First-principles data

low-density a-InGaZnO$_{4}$ model with ρ = 4.75 g·cm⁻³, Zn atom (neighbours O at 1.91, 1.96, 1.96 and 2.19 Å; nearest metal Ga at 2.69 Å; 2.92 Å from the defect) at an O vacancy (charge +1; the missing O was bonded to 1 In, 1 Ga and 2 Zn; nearest metals Zn at 2.1 Å, Ga at 2.2 Å, In at 2.4 Å, Zn at 2.9 Å and Zn at 2.9 Å) / DFT-r2SCAN (remark: a learned potential made the glass; this form is never the stable one in HSE06) / local s spin magnetization inside the PAW sphere 0.004 electrons / p spin population ρ$_{p}$ inside the atom's PAW sphere 0.004 electrons / spin-up minus spin-down d occupation in the atom's PAW sphere 0.003 electrons